Calculated properties

## HfZrNbTe6 [P3m1, No. 156]
PBE+D3(BJ) results
E_form: -0.69 eV/atom